Computed values

Q: What does CCSD(T)//ωB97X-D3(BJ) give for the dissociative attachment of a free electron to NiClBr (gas phase, products NiCl⁻ and Br) (remark: not checked against measurements; a ground state's spin is unsure)?
A: The E_th (thermochemical, 0 K) is 1.95 eV.

Task: estimate the ωB97M-V//ωB97X-D3(BJ) result for SH⁻ formation from MgCl(SH) by gas-phase DEA with loss of neutral MgCl (remark: not checked against measurements).
Answer: E_th (thermochemical, 0 K) 1.33 eV

Q: What does PBE0-D3(BJ)//ωB97X-D3(BJ) give for the dissociative attachment of a free electron to MoHCl2 (gas phase, products MoHCl⁻ and Cl) (remark: not checked against measurements)?
A: The E_th (thermochemical, 0 K) is 2.14 eV.

Q: What does r2SCAN-D4//ωB97X-D3(BJ) give for the gas-phase ion-pair formation e⁻ + MoO2Cl(OiPr) → MoO2(OiPr)⁺ + Cl⁻ + e⁻ (remark: not checked against measurements)?
A: The E_th (thermochemical, 0 K) is 9.14 eV.

Q: What does PBE0-D3(BJ)//ωB97X-D3(BJ) give for the electron-induced heterolytic cleavage SiCl2Br → SiCl2⁺ + Br⁻ in the gas phase (remark: not checked against measurements)?
A: The E_th (thermochemical, 0 K) is 8.53 eV.

Task: estimate the PBE0-D3(BJ)//ωB97X-D3(BJ) result for Cl⁺ fragment ion production via e⁻ + WCl3(NH2) → WCl2(NH2) + Cl⁺ + 2e⁻ in the gas phase (remark: not checked against measurements).
Answer: E_th (thermochemical, 0 K) 16.73 eV

Q: What does CCSD(T)//ωB97X-D3(BJ) give for the gas-phase dissociative ionization e⁻ + InMe(CF3) → InMe⁺ + CF3 + 2 e⁻ (remark: not checked against measurements)?
A: The E_th (thermochemical, 0 K) is 8.56 eV.

Task: estimate the PBE0-D3(BJ)//ωB97X-D3(BJ) result for H⁺ fragment ion production via e⁻ + SnH3(NCO) → SnH2(NCO) + H⁺ + 2e⁻ in the gas phase (remark: not checked against measurements).
Answer: E_th (thermochemical, 0 K) 16.66 eV

Task: estimate the ωB97M-V//ωB97X-D3(BJ) result for the fragmentation of an isolated As(CF3)2 molecule into As(CF3)⁻ and CF3 upon electron attachment (remark: not checked against measurements).
Answer: E_th (thermochemical, 0 K) 0.76 eV

Q: What does B2GP-PLYP-D3(BJ)//ωB97X-D3(BJ) give for the gas-phase dissociative ionization e⁻ + RhOI → RhI⁺ + O + 2 e⁻ (remark: not checked against measurements; includes a large, rough spin-orbit shift; a ground state's spin is unsure)?
A: The E_th (thermochemical, 0 K) is 12.32 eV.

Q: What does PBE0-D3(BJ)//ωB97X-D3(BJ) give for the gas-phase dissociative ionization e⁻ + RhCp(CO)(PMe3) → RhCp(PMe3) + CO⁺ + 2 e⁻ (remark: not checked against measurements; a ground state's spin is unsure)?
A: The E_th (thermochemical, 0 K) is 16.62 eV.

Q: What does B2GP-PLYP-D3(BJ)//ωB97X-D3(BJ) give for the gas-phase ion-pair formation e⁻ + Ta(OEt)3 → Ta(OEt)2⁺ + OEt⁻ + e⁻ (remark: not checked against measurements; a ground state's spin is unsure)?
A: The E_th (thermochemical, 0 K) is 9.75 eV.

Q: What does CCSD(T)//ωB97X-D3(BJ) give for the gas-phase ion-pair formation e⁻ + InMe2F → InMe2⁺ + F⁻ + e⁻ (remark: not checked against measurements)?
A: The E_th (thermochemical, 0 K) is 7.76 eV.

Q: What does ωB97M-V//ωB97X-D3(BJ) give for the gas-phase reaction e + SCl → S⁺ + Cl + 2e (remark: not checked against measurements)?
A: The E_th (thermochemical, 0 K) is 13.39 eV.

Q: What does r2SCAN-D4//ωB97X-D3(BJ) give for the gas-phase dissociative ionization e⁻ + Ru(MeCp)(dmpd) → Ru(dmpd) + MeCp⁺ + 2 e⁻ (dmpd: 2,4-dimethylpentadienyl) (remark: not checked against measurements; a ground state's spin is unsure)?
A: The E_th (thermochemical, 0 K) is 13.01 eV.

Task: estimate the ωB97M-V//ωB97X-D3(BJ) result for electron-impact ion-pair formation from gas-phase TiH2F giving rearranged TiH2⁺ and F⁻ (remark: not checked against measurements; unsure, as CCSD(T) disagrees; an electronic state is unsure).
Answer: E_th (thermochemical, 0 K) 9.82 eV

Q: What does PBE0-D3(BJ)//ωB97X-D3(BJ) give for the gas-phase dissociative ionization e⁻ + FeCpCl → FeCl + Cp⁺ + 2 e⁻ (remark: not checked against measurements; a ground state's spin is unsure)?
A: The E_th (thermochemical, 0 K) is 11.97 eV.

Task: estimate the r2SCAN-D4//ωB97X-D3(BJ) result for the electron-induced heterolytic cleavage GaCl(NH2) → Ga(NH2)⁺ + Cl⁻ in the gas phase (remark: not checked against measurements).
Answer: E_th (thermochemical, 0 K) 7.60 eV

Task: estimate the ωB97M-V//ωB97X-D3(BJ) result for the gas-phase dissociative electron attachment e⁻ + Et2O → OEt⁻ + C2H5 (parent molecule: diethyl ether) (remark: not checked against measurements).
Answer: E_th (thermochemical, 0 K) 1.98 eV

Task: estimate the PBE0-D3(BJ)//ωB97X-D3(BJ) result for the gas-phase dissociative ionization e⁻ + Ni(CO)3(PMe3) → Ni(CO)2(PMe3)⁺ + CO + 2 e⁻ (remark: not checked against measurements; the double hybrid and the other functionals disagree).
Answer: E_th (thermochemical, 0 K) 7.87 eV

Task: estimate the PBE0-D3(BJ)//ωB97X-D3(BJ) result for the gas-phase dissociative electron attachment e⁻ + AsO2H → AsO2 + H⁻ (remark: not checked against measurements).
Answer: E_th (thermochemical, 0 K) 1.76 eV

Task: estimate the ωB97M-V//ωB97X-D3(BJ) result for the gas-phase ion-pair formation e⁻ + ZnEt(NHMe) → ZnEt⁻ + NHMe⁺ (rearranged) + e⁻ (remark: not checked against measurements).
Answer: E_th (thermochemical, 0 K) 8.35 eV

Task: estimate the r2SCAN-D4//ωB97X-D3(BJ) result for the gas-phase dissociative ionization e⁻ + Si(OH)(OtBu)3 → Si(OH)(OtBu)2 + OtBu⁺ (rearranged) + 2 e⁻ (remark: not checked against measurements).
Answer: E_th (thermochemical, 0 K) 11.01 eV

Task: estimate the PBE0-D3(BJ)//ωB97X-D3(BJ) result for the gas-phase dissociative ionization e⁻ + AcOEt → CH3CHOC(O)CH3⁺ + H + 2 e⁻ (parent molecule: ethyl acetate).
Answer: E_th (thermochemical, 0 K) 10.67 eV

Task: estimate the r2SCAN-D4//ωB97X-D3(BJ) result for the gas-phase dissociative electron attachment e⁻ + MoCpMe2 → MoCpMe + CH3⁻ (remark: not checked against measurements; a ground state's spin is unsure).
Answer: E_th (thermochemical, 0 K) 2.37 eV

Task: estimate the r2SCAN-D4//ωB97X-D3(BJ) result for the gas-phase dissociative ionization e⁻ + HfCl2(NEt2) → HfCl2 + NEt2⁺ (rearranged) + 2 e⁻ (remark: not checked against measurements).
Answer: E_th (thermochemical, 0 K) 9.38 eV

Q: What does B2GP-PLYP-D3(BJ)//ωB97X-D3(BJ) give for the gas-phase ion-pair formation e⁻ + MoCl(OMe) → MoCl⁻ + OCH3⁺ (rearranged) + e⁻ (remark: not checked against measurements; a ground state's spin is unsure)?
A: The E_th (thermochemical, 0 K) is 9.77 eV.

Task: estimate the PBE0-D3(BJ)//ωB97X-D3(BJ) result for the gas-phase dissociative electron attachment e⁻ + CHFClBr → CFClBr⁻ + H (remark: not checked against measurements).
Answer: E_th (thermochemical, 0 K) 1.91 eV

Task: estimate the PBE0-D3(BJ)//ωB97X-D3(BJ) result for F⁺ fragment ion production via e⁻ + SiFClI2 → SiClI2 + F⁺ + 2e⁻ in the gas phase (remark: not checked against measurements).
Answer: E_th (thermochemical, 0 K) 23.45 eV

Q: What does r2SCAN-D4//ωB97X-D3(BJ) give for the gas-phase dissociative electron attachment e⁻ + HiPr-fmd → CH3CHNCHNHCH(CH3)2⁻ + CH3 (parent molecule: N,N'-diisopropylformamidine) (remark: not checked against measurements)?
A: The E_th (thermochemical, 0 K) is 2.94 eV.

Task: estimate the PBE0-D3(BJ)//ωB97X-D3(BJ) result for the gas-phase dissociative electron attachment e⁻ + Hf(OEt)3 → Hf(OEt)2⁻ + OEt (remark: not checked against measurements; a structure keeps a stray imaginary mode).
Answer: E_th (thermochemical, 0 K) 4.60 eV

Q: What does B2GP-PLYP-D3(BJ)//ωB97X-D3(BJ) give for the gas-phase dissociative ionization e⁻ + GeEt → Ge + C2H5⁺ + 2 e⁻ (remark: not checked against measurements; an atom's spin-orbit lowering may be too small)?
A: The E_th (thermochemical, 0 K) is 10.51 eV.